SevenNet-l3i5 (machine-learned potential) predicts that PdCo4Ag (space group F-43m) has a speed of sound (longitudinal, polycrystalline) of 5.606 km s⁻¹, a polycrystalline shear wave velocity of 2.675 km s⁻¹ and a Θ$_{D}$ (elastic) of 378.4 K.
PET-MAD-S 1.6 (machine-learned potential) predicts that Sc2PdZn (space group Fm-3m) has a speed of sound (longitudinal, polycrystalline) of 4.849 km s⁻¹, a polycrystalline shear wave velocity of 2.546 km s⁻¹ and a Θ$_{D}$ (elastic) of 323.1 K.
PET-OMat-S (machine-learned potential) gives Ta$_{7}$Ge (space group Pm-3, no. 200) a speed of sound (longitudinal, polycrystalline) of 4.178 km s⁻¹, a polycrystalline shear wave velocity of 2.049 km s⁻¹ and a Θ$_{D}$ (elastic) of 261.2 K.
PBEsol predicts that CoRu$_{2}$Mn (space group I4/mmm, no. 139) (remark: not the ground state) has a speed of sound (longitudinal, polycrystalline) of 6.848 km s⁻¹, a polycrystalline shear wave velocity of 3.972 km s⁻¹ and a Θ$_{D}$ (elastic) of 574.6 K.